First-principles data

monoclinic HfO2(001) hydroxylated to 7.6 bridged OH groups/nm², surface O atom (bonded to 2 Hf, and to Zr of the adsorbate; 0.1 Å below the adsorbate-free surface's top heavy atom) beside reacted Zr(NMe2)4 (turned into C8H26N4Zr (with H2 from the slab, on O)), 0.95 nm⁻² coverage
functional: r2SCAN+rVV10
remark: other products may be lower
shortest bond length O-Hf: 2.05 Å
longest bond length O-Hf: 2.14 Å
bond length O-Zr (to the adsorbate): 2.10 Å